DFT results

| Formula | Symmetry | Case | Method | Remark | Result |
|---|---|---|---|---|---|
| AuAl | P2_1/m, monoclinic | substitutional Au on the Al sublattice paired with a single Al vacancy, cell with β = 92° | r²SCAN + transition-state theory with r²SCAN vibrations | this method missed its lab check on diffusion in compounds; a lower path may exist | log10 of the defect's own diffusion coefficient in cm²/s at 300 °C (along b) -8.4 |
| Y-doped zinc-blende Al0.75Sc0.25N (12.5% of cations replaced) | - | stress-free, one quasi-random Al30Sc12Y6N48 cell | HSE06 on r²SCAN+rVV10 geometries | not checked against measurements | energy relative to the wurtzite phase 127.6 meV per formula unit |
| hydroxylated m-ZrO2(-111) surface (4.5 bridging OH/nm²) | - | reaction [C5H13O2Si]* + Hf(NMe2)4 → NMe2* + [C5H13O2Si]Hf(NMe2)3* (Hf(NMe2)4 = tetrakis(dimethylamido)hafnium) at a full inhibitor layer of trimethoxy(propyl)silane (bound by Si(nPr)(OMe)3 + H* → SiC5H13O2* + CH4O; 2.3 per nm²), 1.33 nm² cell, gas at 10 Pa | transition-state theory on ωB97M-V//r²SCAN+rVV10 | not checked against measurements; from a constrained structure, not a true saddle; with estimated vibrations | log10 of the rate constant of the reaction from the adsorbed state in s⁻¹ (250 °C) -28.2 |
| Ir(111)-(2×2) with 0.25 ML of O in fcc sites | - | surface Ir atom (bonded to 9 Ir, and to O of the adsorbate; 1.2 Å below the adsorbate-free surface's top heavy atom; one of 2 alike) beside intact adsorbed CF3COOH, coverage 0.98 per nm² | PBEsol ΔSCF on r²SCAN+rVV10 geometries | its lab check passed, but had no case like this; at best metastable, as a reacted form is lower; a bond of the surface opens | core-level Ir 4f7/2 binding energy (from the Fermi level, calibrated to one measured line) 60.71 eV; core-level Ir 4f7/2 binding-energy shift (relative to the substrate's own line) -0.10 eV |
| RhSi | Pnma | (201) surface, outer planes as cut: Rh/Rh/Si/Si at depths of 0.0/0.2/0.3/1.2 Å, axes: 5.6 × 3.1 × 6.4 Å | r²SCAN+rVV10//rev-vdW-DF2 | not checked against measurements | surface energy (at mid-range chemical potentials) 2.96 J/m² |
| hydroxylated monoclinic HfO2(001) (bridging OH density 7.6 nm⁻²) | - | band of the skeletal bend at OH bonded to two Hf (mixed with the antisymmetric Hf-O stretch of OH bonded to two Hf; bend of OH bonded to two Hf; one mode per cell) at the reacting site before the step O-H* + HfCl4 → O-HfCl3* + HCl, 1.1 nm² cell | PBEsol | such values missed their lab check in r2SCAN+rVV10; less sure, as it couples to atoms that were held | harmonic wavenumber 507 cm-1 |
| dissociation of adsorbed CH3CH into adsorbed CH3 and CH on the Si-terminated Mo3Si(110) surface | - | - | rev-vdW-DF2 | this method missed its lab check | activation barrier from the adsorbed reactant 1.32 eV |
| LaYO3 perovskite | - | stress-free, space group Pnma, pseudocubic axes a ≤ b ≤ c, single domain at 0 K and fixed strain | LDA | - | lowest principal static permittivity 28.0; middle principal static permittivity 31.0; highest principal static permittivity 56.2 |
| AlN | - | Ru replacing Al (RuAl), in its lowest form at each charge | DD-r²SCAN | the spin is unsure; not checked against measurements | lowest principal value of the elastic dipole (positive if it expands the crystal) (charge -1, Fermi level at the valence band top) -3.9 eV; middle principal value of the elastic dipole (positive if it expands the crystal) (charge -1, Fermi level at the valence band top) 17.5 eV; highest principal value of the elastic dipole (positive if it expands the crystal) (charge -1, Fermi level at the valence band top) 17.5 eV |
| NiSi | Pnma, orthorhombic | Si self-interstitial (Si_i) | RPBE | the same calculation in r2SCAN missed its lab check on diffusion in compounds; its lowest form is Si on Ni's site plus Ni interstitial | migration barrier (along c) 1.04 eV; activation energy of diffusion, formation plus migration (along c, stoichiometric crystal at 300 °C) 3.63 eV; migration barrier counted from the lowest metastable state on its path (along c) 0.34 eV |
| free-standing graphene sheet with a six-atom vacancy (one ring), O substituted at its 6 edge sites and one N2 molecule on top | - | at the transition state for passing through | r²SCAN+rVV10 | within the noise | imaginary wavenumber along the path with the sheet held still 62 cm-1 |
| 4H-SiC | - | interstitial Ni atom (Ni_i), 4H polytype, charge +2, spin 1, about C3v symmetry, nucleus: C with 4 Si at 1.91 to 1.95 Å and 1 Ni at 2.26 Å, 2.26 Å from the atom with the most spin, mean of 3 alike | HSE06 | - | principal ¹³C hyperfine value (smallest in size) 16.6 MHz; principal ¹³C hyperfine value (middle in size) 16.8 MHz; principal ¹³C hyperfine value (largest in size) 32.8 MHz; core-polarization part of the isotropic ¹³C hyperfine coupling -4.56 MHz |